Na2HfMoO6 (R3) was studied in PET-MAD-S 1.6+D3(BJ) (machine-learned potential), where its atomic volume equals 11.8 Å3/atom.

Within PET-OMat-S (machine-learned potential), LiCuIn$_{2}$Se$_{4}$ (I$\bar{4}$, #82) (-0.5% isotropic strain within the (001) plane) is found to have a strain energy per atom of 0.188 meV/atom and a mean in-plane stress (negative in compression) of -0.233 GPa.

Within PET-OMAD-S (machine-learned potential), MgCdZn$_{2}$S$_{4}$ (Pm, #6) is found to have an enthalpy of formation of -0.90 eV per atom.

An atomically thin sheet of WSSe was studied in PBE0@PBE, where its VBM depth below vacuum equals 5.93 eV.

YScAlN3 (Imm2) was studied in GW (G₀W₀@PBE), where its calculated band gap equals 1.41 eV.

TaV$_{2}$N$_{3}$ (P$\bar{6}$m2, #187) (using the TaNb$_{2}$N$_{3}$ cell parameters) was studied in DFT (r2SCAN), where its calculated band gap equals 0.00 eV.

SrBeS$_{4}$ (P2$_{1}$/c, #14) was studied in HSE06@PBE, where its calculated band gap equals 2.06 eV.

MoSn$_{3}$S$_{7}$Te (R3m, #160) was studied in DFT (PBE), where its enthalpy of formation equals -0.33 eV per atom.